## PtS2 (P63mc)
r²SCAN+rVV10 results
mass per unit volume: 7.424 g/cm3
⟨d_NN⟩: 2.388 Å
cell parameter a: 3.540 Å
unit cell dimension c: 10.68 Å
average Pt-site bond length (6 nearest neighbors): 2.389 Å
observed: PtS2 (hexagonal, P-3m1): density = 7.66 g/cm³ (powder)

## CaVSe3 (Pnma)
r²SCAN results
mass per unit volume: 4.943 g/cm3
⟨d_NN⟩: 2.606 Å
cell parameter a: 7.034 Å
lattice parameter b: 9.598 Å
unit cell dimension c: 6.528 Å
average Se-site bond length (2 nearest neighbors): 2.542 Å

## AuCo2Sn2 (Pmma)
PBEsol results
mass per unit volume: 11.41 g/cm3
⟨d_NN⟩: 2.584 Å
cell parameter a: 5.389 Å
lattice parameter b: 4.161 Å
unit cell dimension c: 7.165 Å
average Au-site bond length (12 nearest neighbors): 2.842 Å

## FeCo2Te4 (C2/m)
PBEsol results
mass per unit volume: 8.668 g/cm3
⟨d_NN⟩: 2.522 Å
cell parameter a: 12.19 Å
lattice parameter b: 3.816 Å
unit cell dimension c: 6.542 Å
β angle of the conventional unit cell: 120.5 degrees

## Zn4S2SeTe (C2)
HSE06 results
mass per unit volume: 4.849 g/cm3
⟨d_NN⟩: 2.411 Å

## Zr4RuSi4 (C2/m)
r²SCAN results
mass per unit volume: 6.221 g/cm3
⟨d_NN⟩: 2.558 Å
cell parameter a: 9.875 Å
lattice parameter b: 3.811 Å
unit cell dimension c: 8.694 Å
β angle of the conventional unit cell: 109.3 degrees

## CsPdBr3 (P63/mmc)
r²SCAN results
mass per unit volume: 5.155 g/cm3
⟨d_NN⟩: 2.883 Å
cell parameter a: 7.523 Å
unit cell dimension c: 6.297 Å
average Pd-site bond length (6 nearest neighbors): 2.663 Å

## LaPd2Sb (Fm-3m)
r²SCAN results
mass per unit volume: 9.200 g/cm3
⟨d_NN⟩: 3.028 Å
cell parameter a: 6.992 Å
average La-site bond length (8 nearest neighbors): 3.028 Å

## Ti5Ir6Cu (Immm)
r²SCAN results
mass per unit volume: 13.82 g/cm3
⟨d_NN⟩: 2.620 Å
cell parameter a: 4.131 Å
lattice parameter b: 6.852 Å
unit cell dimension c: 12.36 Å
average Ir-site bond length (first coordination sphere): 2.838 Å

## Pb5ZnS3Te3 (P3m1)
r²SCAN results
mass per unit volume: 7.444 g/cm3
⟨d_NN⟩: 2.920 Å
cell parameter a: 4.324 Å
unit cell dimension c: 21.78 Å
average Zn-site bond length (6 nearest neighbors): 2.899 Å

## GeV2C2Sn (I-4m2)
r²SCAN results
mass per unit volume: 5.381 g/cm3
⟨d_NN⟩: 2.102 Å
cell parameter a: 3.348 Å
unit cell dimension c: 17.46 Å
average V-site bond length (2 nearest neighbors): 1.968 Å

## PbCa2CuSi2O8 (P-3m1)
r²SCAN results
mass per unit volume: 5.227 g/cm3
⟨d_NN⟩: 1.808 Å
cell parameter a: 5.401 Å
unit cell dimension c: 6.727 Å
average Pb-site bond length (6 nearest neighbors): 2.674 Å

## PdS2I6 (P-1)
rev-vdW-DF2 results
mass per unit volume: 4.950 g/cm3
⟨d_NN⟩: 2.481 Å
cell parameter a: 4.717 Å
lattice parameter b: 7.345 Å
unit cell dimension c: 9.694 Å
average I-site bond length (first coordination sphere): 2.551 Å

## BaSrCaFeS6 (P42/mmc)
PBEsol results
mass per unit volume: 3.808 g/cm3
⟨d_NN⟩: 2.494 Å
cell parameter a: 6.828 Å
unit cell dimension c: 9.601 Å
average S-site bond length (first coordination sphere): 2.222 Å

## Be2HgZn2Te5 (I-4m2)
PBEsol results
mass per unit volume: 6.132 g/cm3
⟨d_NN⟩: 2.559 Å
cell parameter a: 4.200 Å
unit cell dimension c: 30.31 Å
average Be-site bond length (4 nearest neighbors): 2.483 Å

## Sr2CaMgCu4As4 (C2/m)
r²SCAN results
mass per unit volume: 5.432 g/cm3
⟨d_NN⟩: 2.626 Å
cell parameter a: 17.54 Å
lattice parameter b: 4.185 Å
unit cell dimension c: 7.241 Å
β angle of the conventional unit cell: 114.1 degrees